Calculated properties

Compound & Space group & System & Functional & Cr–O distance to the 3 nearest O neighbors [Å] & Stretching force constant between chromium and each of its 3 nearest oxygen atoms [eV/Å²] & Distance from Cr to each of its 4th through 6th closest O neighbors [Å] & Radial spring constant between chromium and the 4th to 6th closest oxygen atoms [eV/Å²] \\
\hline
α-Ga2O3 & R-3c & Cr on the Ga site (CrGa), charge-neutral, N↑ − N↓ = 3 & r²SCAN & 1.97 & 6.3 & 2.02 & 4.7 \\